Simulation summary

compound  system  method  remark  average metal–NH2 bond length of surface μ_2-NH2 [Å]  ⟨q_Bader⟩ of μ_2-NH2 at the surface [e]  mean surface M–(μ_1-NH3) distance [Å]  mean QTAIM charge of surface NH3 with 1 nearest-neighbour cation [e]  mean bond distance from surface O to its 2 nearest-neighbor cations [Å]  average Bader charge on surface O atoms bonded to 2 cations [e]
a free-standing (100) film of 8 cation layers cut from anatase (I41/amd) TiO2  2×1 cell, with 4 NH3 taken up on each face per 72 Å² cell  r2SCAN+rVV10  not checked against measurements  2.13  -0.53  2.32  0.05  1.85  -1.08